Computed values

Within PBEsol, SrNiCu2 in R3m, no. 160 (remark: without LO-TO splitting) is found to have an ω_max(Γ) of 262 cm-1.

Ga4Al4TeSe7 in P3m1 was studied in r2SCAN+D3(BJ) (remark: without LO-TO splitting), where its ω_max(Γ) equals 459 cm-1.